DFT results

Y2IrAu3Al4 in P-4m2 | r2SCAN | ΔHf: -0.81 eV atom⁻¹
TiZr3Sc3N8 in R-3m | r2SCAN | ΔHf: -1.93 eV atom⁻¹
Sn3Zn2Au4 in C2/m | r2SCAN | ΔHf: -0.06 eV atom⁻¹
Ga2IrRhCa in I-4m2 | r2SCAN | ΔHf: -0.72 eV atom⁻¹